DFT results

- VPt8 in I4/mmm, Ge incorporated on the Pt sublattice (next to 10 Pt and 2 V), substitution level 1/24: hybrid DFT (HSE06) density of states within about 0.4 eV of the Fermi energy 0.666 states/eV per atom